ordered Ga$_{0.5}$Al$_{0.5}$Sb [P$\bar{4}$m2], zirconium substituting for aluminum (ZrAl), chemically ordered alloy | DD-RSH-CAM (remark: this method missed its lab check on levels) | E$_{ZPL}$ (hole capture, initial charge 0) 0.61 eV | reorganisation energy λ for hole capture by a centre of charge 0 0.07 eV | emission peak energy for radiative hole capture in charge state 0 0.55 eV | luminescence band width at room temperature for capture of a hole by the defect with charge 0 0.14 eV
(111)-oriented CoSi$_2$ with a bare surface ending in the atomic planes Si, Co, Si, surface Co atom (bonded to 7 Si, and to Hf of the adsorbate; 0.6 Å below the adsorbate-free surface's top heavy atom; one of 3 alike) beside intact adsorbed HfCp(NMe2)3, 0.91 nm⁻² coverage | RPBE ΔSCF on r2SCAN+rVV10 geometries (remark: its lab check passed, but had no case like this; partly dissociated, with a bond stretched by over 18%) | Co 2p3/2 binding energy shift relative to the substrate peak -0.15 eV
the gas-phase ion-pair formation e⁻ + W(CO)4(NMe3) → W(CO)3(NMe3)⁻ + CO⁺ + e⁻ | B2GP-PLYP-D3(BJ)//ωB97X-D3(BJ) (remark: not checked against measurements) | 0 K thermochemical threshold energy 15.01 eV
single cobalt atom substituted into the copper lattice 1.8 Å beneath the (100) face | BEEF-vdW on rescaled rev-vdW-DF2 geometries (remark: the same calculation in rev-vdW-DF2 missed its lab check on pure metals; its moment differs between functionals, so its structure may too; a lower magnetic state may have been missed) | substitution energy E$_{sub}$ (Co from FM bulk Co, Cu to bulk Cu) 0.65 eV
a-GaZnO (Ga:Zn = 2:1), O atom (bonded to 2 Ga and 1 Zn at 1.82 to 1.88 Å), defect-free, melt-quenched sample 7 | LAK on r2SCAN geometries (remark: such values missed their lab check; a learned potential made the glass) | ¹⁷O quadrupole coupling C_Q (eQV_zz/h) 4.34 MHz
monoclinic (P21/c) ZrO2 with Tb on 12.5% of the cation sites and compensating vacancies on 3.12% of the O sites, stress-free, one quasi-random Zr28Tb4O62 cell | hybrid DFT (HSE06) (remark: not checked against measurements; 4f levels left out) | calculated band-gap energy (counting any defect levels) 5.16 eV
wurtzite gallium(III) nitride [P6$_3$mc], aluminum substituting for gallium adjacent to beryllium substituting for gallium (AlGa–BeGa), net magnetization 1 μB (q = 0), 0 μB (q = -1) | hybrid DFT (HSE06) (remark: such barriers missed their lab check, and real ones can be far lower) | ΔE$_b$ for electron capture, q = 0 (classical, from potential energy curves along the configuration coordinate) 1.26 eV
Ru at the coincidence interface of Rh(111) with TiN(001), one solute atom per 1.00 nm², matched at 16:11 surface cells, rotated by 4.3°, TiN strained by 2.4% and -0.8% | DFT (r2SCAN) (remark: not checked against measurements; an idealized interface, with no sites tried inside the TiN) | impurity segregation energy from substitutional solution in bulk rhodium, energetically most favourable site (negative if bound) 0.01 eV
bare InP(110), reaction SbH3(g) → SbH2* + H* (dissociative adsorption; SbH2 goes to the In atom and H to the P atom) at two bonded surface atoms (bare In and bare P), 1.47 nm² surface cell | r2SCAN+rVV10 (remark: its k-points omit Γ, so the gap may be too wide) | E$_{HOMO}$ (slab, vs. vacuum, before reaction) -5.61 eV | E$_{LUMO}$ of the slab vs. vacuum (before the step) -3.66 eV
ZnO (zinc(II) oxide), potassium incorporated on the zinc sublattice, 1×10²⁰ cm⁻³ of defects in the -1 charge state, neglecting phonon-carrier scattering | HSE06 (partly with r2SCAN force constants) + T-matrix and Boltzmann transport (remark: the same calculation in r2SCAN missed its lab check on dopants that give free carriers; the defect's scattering is probably a little low; the longest shear waves are probably too slow) | average rate of phonon scattering by defects at 0.5 THz 0.095 ns⁻¹ | average rate of phonon scattering by defects at 1 THz 1.2 ns⁻¹
aqueous reaction with reactants HF and Si(SiH$_3$)$_3$(NHSiH$_3$) and products SiF(SiH$_3$)$_3$ and SiH$_3$(NH$_2$), 1 M undissociated species in pure water, implicit solvent only | r2SCAN-D4/SMD//B3LYP-D4 (remark: checked against only a few measurements; the continuum hydrates HF too weakly) | reaction Gibbs energy Δ$_r$G at 25 °C -61.4 kJ mol⁻¹
(0001) surface of β-Si$_3$N$_4$ with NH$_2$ and NH coverages of 6.0 and 6.0 nm⁻², C atom (in a molecule with no bond to the surface; bonded to 3 H and O) of intact adsorbed Hf(MeCp)2Me(OMe), 0.67 nm⁻² coverage | r2SCAN ΔSCF on r2SCAN+rVV10 geometries (remark: not checked against measurements) | core-level C 1s binding-energy shift (relative to C bonded to 3 H and O in gaseous Hf(MeCp)2Me(OMe)) -1.33 eV | initial-state part of the C 1s shift (relative to C bonded to 3 H and O in gaseous Hf(MeCp)2Me(OMe)) -0.37 eV | final-state (screening) part of the C 1s shift (relative to C bonded to 3 H and O in gaseous Hf(MeCp)2Me(OMe)) -0.96 eV
hydroxylated α-Al2O3(0001), with 15.3 bridging OH per nm², C atom (in C9H24HfN3; bonded to 3 H and C; one of 3 alike) of the adsorbed product of the step O-H* + Hf(NEtMe)4 → O-Hf(NEtMe)3* + HNEtMe, coverage 0.73 per nm² | r2SCAN ΔSCF on r2SCAN+rVV10 geometries (remark: not checked against measurements; the product may have lower forms) | initial-state term of the C 1s core-level shift versus C with 3 H and C neighbours in Hf(NEtMe)4 vapour -0.50 eV
S monovacancy in free-standing puckered SnS monolayer | dielectric-dependent range-separated hybrid r2SCAN (remark: an unsure charge correction; a charge is only barely stable; such values missed their lab check) | (+2/+1) defect level above the top of the valence band 1.11 eV | (+2/+1) defect level below the bottom of the conduction band 1.97 eV | charge-state transition energy E(+2/+1) on the absolute vacuum scale -4.56 eV
Ir(111)-(2×2) with 0.25 ML of O in fcc sites, surface Ir atom (bonded to 9 Ir, and to N of the adsorbate; 1.1 Å below the adsorbate-free surface's top heavy atom) beside intact adsorbed tBuNH2, 0.98 nm⁻² coverage | r2SCAN+rVV10 | min. Ir-Ir bond distance 2.72 Å | largest bond length d(Ir–Ir) 2.77 Å | bond length between surface Ir and adsorbate N 2.18 Å
MgZnO$_2$:Ce (space group Pmc2₁) with Ce substituting 6.25% of Zn, [Ce_Zn] = 1.3×10²¹ cm⁻³, ordered alloy supercell, periodic charge-neutral doping, pristine r2SCAN lattice constants, SOC not included | LAK on r2SCAN geometries (remark: not checked against measurements) | Fermi level relative to the conduction band minimum of the undoped host at the same electron concentration with a jellium background 1.086 eV
SiH3(NMe2) adsorbed on bare anatase TiO2(001), 0.78 intact molecules per nm² | r2SCAN+rVV10 (remark: the real surface's reconstruction is left out; the surface is metastable, as it has a lower form) | Bader net charge on the adsorbed molecule or its fragments 0.34 e | change in vacuum level on adsorption -0.19 eV
amorphous SiO$_2$ with a free OH density of 1.4 nm⁻², etch step (*O)SiF3 + HF(g) + NH3(g) → *OH + NH3(g) + SiF4(g) (HF breaking the last Si-O back bond, with NH3 as the proton's relay; once the site has reacted with 2 HF), four-coordinate Si site, Si-F = 1.56/1.57/1.58 Å and Si-O = 1.59 Å in the initial state, 1.59 Å bond dissociates, 1.45 nm² periodic cell | HSE06-D3(BJ)//r2SCAN+rVV10 with a CCSD(T) cluster correction (remark: r2SCAN+rVV10 missed its lab check on barriers; a barrierless path may exist; a higher saddle may lie on the way; one patch of a glass that a learned potential made; one site of one small amorphous model; the product is barely a minimum; the saddle covers only a later part of the step; the saddle covers only part of the step; the surface is metastable, as it has a lower form) | transition-state energy relative to the adsorbed products 0.03 eV
monoclinic HfO2 [P21/c], Si on Hf's site next to a vacancy of O, on the O site with 3 Hf neighbours at a mean 2.08 Å, net spin 0 μB at charge 0 and 1 μB at charge -1 | DD-r2SCAN + one-dimensional multiphonon theory with HSE06 coupling (remark: one vibration describes it poorly; the carrier changes its orbital on the way; from an extrapolated curve; near or past the s-wave limit, so it only shows fast capture; such values missed their lab check badly, and real capture can be far faster) | σ$_n$ (direct multiphonon, 300 K, q = 0) 6.1e-14 cm²
interstitial germanium near the interface of a HfO$_2$/SiO$_2$ stack on Si$_{0.75}$Ge$_{0.25}$(001) strained to the Si lattice, 0.9 Å into the Si0.75Ge0.25 from interface 4, the lower (001) face of Si0.75Ge0.25 against SiO2, bonded to 3 O at charge +2, bonded to 2 Si at charge -1 | hybrid DFT (HSE06) (remark: one site in one model; one charge is only metastable; this method missed its lab check) | ΔQ (+1/0) 3.3 amu^½ Å
amorphous In-Ga-Zn oxide (In:Ga:Zn = 2:3:1), O atom (neighbours Ga at 1.86 Å (which has 4 O), In at 2.08 Å (5 O), In at 2.09 Å (6 O)), defect-free, quenched sample 5, 1 eV broadening, energy scale calibrated to ZnO's measured peak | r2SCAN with half a core hole (remark: not checked against measurements; a learned potential made the glass) | oxygen K-edge photoabsorption cross section at peak 1 of 3 0.86 Mb | O K-edge absorption cross section at the 2nd of 3 peaks 1.12 Mb | O K-edge XAS peak height (absolute cross section, 3rd of 3 peaks) 0.52 Mb
amorphous multicomponent oxide with In, Ga and Zn cations in a mole ratio of 5:1:6, O atom (bonded to 2 In and 1 Zn at 1.97 to 2.06 Å), defect-free, melt-quenched sample 7 | LAK on r2SCAN geometries (remark: such values missed their lab check; a learned potential made the glass) | ¹⁷O quadrupole coupling C_Q (eQV_zz/h) 5.86 MHz
an extra Zr atom in amorphous Ni60Nb40, relaxed from the largest voids, mean over sites | DFT (r2SCAN) (remark: a learned potential made the glass) | Bader charge of Zr at its equilibrium site 1.32 e | Bader volume of Zr at its equilibrium site 13.8 Å^3 | local magnetic moment of Zr in the relaxed position 0 Bohr magnetons | minimum interatomic distance to Zr at its resting site 2.49 Å
rutile germanium oxide [P4$_2$/mnm], nitrogen substituting for oxygen adjacent to nitrogen substituting for oxygen (NO–NO), charge 0, spin 1, about C2h symmetry, nucleus: N with 3 Ge at 1.91 to 1.94 Å, part of the defect and with the most spin, mean of 2 alike | hybrid DFT (HSE06) | ¹⁴N A-tensor eigenvalue of smallest magnitude -4.20 MHz | ¹⁴N HFC principal value A$_{ii}$ (second largest in magnitude) -4.45 MHz | principal ¹⁴N hyperfine coupling constant of largest magnitude 59.3 MHz | core polarisation term of the ¹⁴N isotropic HFCC -21.6 MHz
surface step SiIN(C(CH$_3$)(NCH$_3$))(CH$_3$)* → SiN(C(CH$_3$)(NCH$_3$))(CH$_3$)* + I* on the Ni/Si-terminated NiSi(010) surface (axes b < a < c) | rev-vdW-DF2 (remark: not checked against measurements) | reaction energy at infinite separation of the adsorbed species -0.29 eV
elementary step CH$_3$CH$_2$I* → C$_2$H$_5$* + I* on F-covered Mo(110) with 10.7 preadsorbed F atoms per nm², 1.12 nm² surface supercell | harmonic transition-state theory on r2SCAN+rVV10//rev-vdW-DF2 (remark: the same calculation in rev-vdW-DF2 missed its lab check on clean surfaces' barriers; the layer has a lower arrangement that the search missed; the layer rearranges into a higher form than its reference, and a lower one may exist; further bonds break past the saddle) | log10(k$_1$/s⁻¹), forward step, T = 200 °C 11.5 | log10(k$_1$/s⁻¹), forward step, T = 300 °C 11.7 | log10(k$_1$/s⁻¹), forward step, T = 400 °C 11.9
the reaction CH2CH* + O* → C2H2* + OH* on Rh(100) | harmonic transition-state theory on rev-vdW-DF2 (remark: this method missed its lab check on barriers; a lower path, on which other bonds change too, may exist) | log10 of the site-normalized forward rate constant in s⁻¹ at unit coverages, 200 °C 1.0 | log10 of the site-normalized forward rate constant in s⁻¹ at unit coverages, 300 °C 3.1 | log10 of the site-normalized forward rate constant in s⁻¹ at unit coverages, 400 °C 4.6 | log10 of the site-normalized backward rate constant in s⁻¹ at unit coverages, 300 °C -1.8
silicon carbodiimide nitride [Aea2], chromium substituting for silicon (CrSi) | hybrid DFT (HSE06) (remark: less sure for a partly filled d or f shell; the carriers may be the host's own; a charge may not be stable; the host's gap may be too narrow; this method missed its lab check) | (-1/-2) defect level above the top of the valence band 4.25 eV | (-1/-2) defect level below the bottom of the conduction band 1.53 eV
amorphous TiSi with one Ti atom replaced by Zn, unweighted average over sites | DFT (r2SCAN) (remark: not checked against measurements; a learned potential made the glass) | E$_{sub}$ (vs. bulk Zn and bulk Ti) 1.46 eV
amorphous In-Zn oxide (In:Zn = 2:1), O atom (neighbours Zn at 1.89 Å (which has 4 O), In at 2.12 Å (5 O), Zn at 2.13 Å (5 O), In at 2.32 Å (6 O)), defect-free, quenched sample 7, 1 eV broadening, energy scale calibrated to ZnO's measured peak | r2SCAN with a full core hole (remark: not checked against measurements; a learned potential made the glass) | oxygen K-edge photoabsorption cross section at peak 1 of 3 1.16 Mb | O K-edge absorption cross section at the 2nd of 3 peaks 0.92 Mb | O K-edge XAS peak height (absolute cross section, 3rd of 3 peaks) 0.40 Mb
Sb_4 cluster on H-terminated 4H-SiC(0001) (one H per top-layer Si atom), lowest-energy structure found, unreacted with the surface | r2SCAN+rVV10 (remark: this method missed its lab check) | cohesive energy per atom of the adsorbed cluster, including its bonding to the surface, vs. free atoms (positive = bound) 2.37 eV | energy required to break up into separate 2- and 2-atom clusters on the surface 3.38 eV
amorphous In-Ga-Zn oxide (In:Ga:Zn = 1:4:1), O atom (bonded to 1 In and 2 Ga; 3.43 Å from the defect) at an O vacancy holding one H (charge +1; as H on metal; the missing O was bonded to 3 Ga; nearest metals Ga at 1.8 Å, Ga at 2.0 Å, Ga at 2.5 Å, Ga at 3.4 Å and In at 3.6 Å) | DFT (r2SCAN) (remark: not checked against measurements; a learned potential made the glass; without the cell's charged background, about 0.2 eV higher per unit of positive charge; with the core hole its sign may differ) | initial-state O 1s binding energy relative to the average for oxygen in the defect-free film 0.09 eV | change in the atom's initial-state O 1s binding energy on introducing the defect 0.02 eV